* GeZr2C3 (P3m1): MACE-MPA-0 (machine-learned potential) elastic constant C11 197.7 GPa, elastic constant C12 107.2 GPa, elastic constant C13 112.8 GPa, elastic constant C33 265.3 GPa, elastic constant C44 -58.78 GPa
* TaCu (P4/nmm): HSE06 hybrid DFT (remark: doubtful: the cell is unstable against strain in DFT) elastic constant C11 55.62 GPa, elastic constant C12 309.6 GPa, elastic constant C13 148.7 GPa, elastic constant C33 266.9 GPa, elastic constant C44 69.67 GPa
* SrGeP2 (I-42d): SevenNet-0 (machine-learned potential) elastic constant C11 95.27 GPa, elastic constant C12 60.75 GPa, elastic constant C13 33.90 GPa, elastic constant C33 32.91 GPa, elastic constant C44 3.94 GPa
* CaSrNF (R3m): DFT (PBEsol) (remark: doubtful: the cell is unstable against strain in DFT) elastic constant C11 121.0 GPa, elastic constant C12 28.96 GPa, elastic constant C13 8.09 GPa, elastic constant C33 124.4 GPa, elastic constant C44 -54.99 GPa
* AgCu (P63/mmc): HSE06 hybrid DFT (remark: doubtful: the cell is unstable against strain in DFT) elastic constant C11 62.72 GPa, elastic constant C12 102.7 GPa, elastic constant C13 59.48 GPa, elastic constant C33 110.0 GPa, elastic constant C44 29.24 GPa
* RbBrF₂ (P6₃/mmc): PET-MAD-S 1.6 (machine-learned potential) elastic constant C11 27.90 GPa, elastic constant C12 13.89 GPa, elastic constant C13 14.59 GPa, elastic constant C33 23.04 GPa, elastic constant C44 -1.66 GPa
* ScLiSe₂ (R3m): PET-OMAD-S (machine-learned potential) elastic constant C11 83.28 GPa, elastic constant C12 27.15 GPa, elastic constant C13 19.18 GPa, elastic constant C33 92.42 GPa, elastic constant C44 -5.43 GPa
* RbKAgRhH₆ (P3m1): PET-OMAD-S (machine-learned potential) elastic constant C11 30.38 GPa, elastic constant C12 11.87 GPa, elastic constant C13 1.90 GPa, elastic constant C33 140.8 GPa, elastic constant C44 -1.74 GPa
* MnRhPtGa (F-43m): PET-OMat-S (machine-learned potential) (remark: doubtful: the cell is unstable against strain in DFT) elastic constant C11 150.2 GPa, elastic constant C12 186.7 GPa, elastic constant C44 94.60 GPa
* Zr₆GaSi (P-6m2): PET-OMat-S (machine-learned potential) (remark: doubtful: the cell is unstable against strain in DFT) elastic constant C11 103.0 GPa, elastic constant C12 139.5 GPa, elastic constant C13 74.04 GPa, elastic constant C33 171.4 GPa, elastic constant C44 48.88 GPa
* Cs₆OS₂ (P-3m1): MACE-MPA-0 (machine-learned potential) elastic constant C11 27.39 GPa, elastic constant C12 15.17 GPa, elastic constant C13 12.79 GPa, elastic constant C33 24.75 GPa, elastic constant C44 -1.69 GPa, highest zone-centre vibration of the computed cell 219.4 cm⁻¹
* AgNi₂AlO₄ (I-42m): PET-OMat-S (machine-learned potential) (remark: doubtful: the cell is unstable against strain in DFT) elastic constant C11 118.4 GPa, elastic constant C12 187.0 GPa, elastic constant C13 104.3 GPa, elastic constant C33 102.1 GPa, elastic constant C44 40.94 GPa
* Ti₄MoCo₅ (P4/mmm): SevenNet-0 (machine-learned potential) elastic constant C11 158.4 GPa, elastic constant C12 158.9 GPa, elastic constant C13 163.3 GPa, elastic constant C33 189.8 GPa, elastic constant C44 -82.02 GPa
* SnAlSe (P4/nmm): optPBE-vdW (remark: doubtful: the cell is unstable against strain in DFT) elastic constant C11 64.67 GPa, elastic constant C12 61.07 GPa, elastic constant C13 13.03 GPa, elastic constant C33 64.29 GPa, elastic constant C44 -1.76 GPa
* B₄NPAs₂ (P-4m2): DFT (PBEsol) (remark: doubtful: the cell is unstable against strain in DFT) elastic constant C11 389.0 GPa, elastic constant C12 37.12 GPa, elastic constant C13 91.77 GPa, elastic constant C33 353.3 GPa, elastic constant C44 -401.0 GPa
* MgPd₂Cu (Fm-3m): EAM (force field) elastic constant C11 124.4 GPa, elastic constant C12 133.5 GPa, elastic constant C44 49.53 GPa
* Ba₂CdWO₆ (I4/m): SevenNet-l3i5 (machine-learned potential) elastic constant C11 174.8 GPa, elastic constant C12 77.92 GPa, elastic constant C13 88.56 GPa, elastic constant C33 181.7 GPa, elastic constant C44 -198.7 GPa
* LaSn₂ (Fd-3m): PET-OMat-S (machine-learned potential) elastic constant C11 39.43 GPa, elastic constant C12 51.82 GPa, elastic constant C44 5.63 GPa
* ZnHfPtPd (F-43m): SevenNet-l3i5 (machine-learned potential) elastic constant C11 149.2 GPa, elastic constant C12 160.8 GPa, elastic constant C44 44.86 GPa
* Sr₂MnSnO₆ (I4/m): HSE06 hybrid DFT (remark: doubtful: the cell is unstable against strain in DFT) elastic constant C11 309.4 GPa, elastic constant C12 98.99 GPa, elastic constant C13 115.3 GPa, elastic constant C33 320.0 GPa, elastic constant C44 -265.5 GPa
* CaZnCN (P4/nmm): MACE-MPA-0 (machine-learned potential) elastic constant C11 176.3 GPa, elastic constant C12 62.52 GPa, elastic constant C13 53.48 GPa, elastic constant C33 229.6 GPa, elastic constant C44 -42.31 GPa
* Ti₆AlSi (P-6m2): PET-OMat-S (machine-learned potential) elastic constant C11 120.3 GPa, elastic constant C12 157.1 GPa, elastic constant C13 84.28 GPa, elastic constant C33 205.2 GPa, elastic constant C44 59.89 GPa
* LiYTe₂ (P3m1): PET-OMat-S (machine-learned potential) elastic constant C11 55.35 GPa, elastic constant C12 17.27 GPa, elastic constant C13 14.93 GPa, elastic constant C33 34.31 GPa, elastic constant C44 -6.35 GPa
* AlPbP (P3m1): PET-OMat-S (machine-learned potential) elastic constant C11 85.78 GPa, elastic constant C12 35.12 GPa, elastic constant C13 34.47 GPa, elastic constant C33 85.26 GPa, elastic constant C44 -3.04 GPa
* TiTaNb₂Ge₂ (P4mm): DFT (PBEsol) (remark: doubtful: the cell is unstable against strain in DFT) elastic constant C11 193.3 GPa, elastic constant C12 221.3 GPa, elastic constant C13 98.76 GPa, elastic constant C33 361.5 GPa, elastic constant C44 31.39 GPa
* Pd₂AuCu₃ (P4/mmm): PET-OMAD-S (machine-learned potential) elastic constant C11 161.2 GPa, elastic constant C12 172.9 GPa, elastic constant C13 155.5 GPa, elastic constant C33 198.4 GPa, elastic constant C44 94.45 GPa
* KAlS₂ (P-4m2): DFT (PBEsol) (remark: doubtful: the cell is unstable against strain in DFT) elastic constant C11 83.01 GPa, elastic constant C12 5.95 GPa, elastic constant C13 27.99 GPa, elastic constant C33 92.03 GPa, elastic constant C44 -22.85 GPa
* MnCdSe₂ (R-3m): MACE-MPA-0 (machine-learned potential) (remark: doubtful: it relaxed to a cell whose proportions differ from the given one's by over 8%) elastic constant C11 58.14 GPa, elastic constant C12 17.18 GPa, elastic constant C13 9.48 GPa, elastic constant C33 24.42 GPa, elastic constant C44 -1.47 GPa
* AuBeAs (P6₃mc): PET-MAD-S 1.6 (machine-learned potential) elastic constant C11 128.7 GPa, elastic constant C12 163.2 GPa, elastic constant C13 50.95 GPa, elastic constant C33 92.12 GPa, elastic constant C44 24.50 GPa
* NaCuF₂ (P6₃/mmc): PET-MAD-S 1.6 (machine-learned potential) elastic constant C11 98.48 GPa, elastic constant C12 60.16 GPa, elastic constant C13 59.33 GPa, elastic constant C33 117.0 GPa, elastic constant C44 -53.88 GPa
* ordered LaIn₀.₇₅Ga₀.₂₅ (R-3m): PET-OMAD-S (machine-learned potential) elastic constant C11 75.28 GPa, elastic constant C12 54.52 GPa, elastic constant C13 29.74 GPa, elastic constant C33 105.9 GPa, elastic constant C44 1.30 GPa
* Ag3NbS4 (I-43m): PET-OMAD-S (machine-learned potential) (remark: doubtful: the cell is unstable against strain in DFT) elastic constant C11 21.19 GPa, elastic constant C12 86.12 GPa, elastic constant C44 5.99 GPa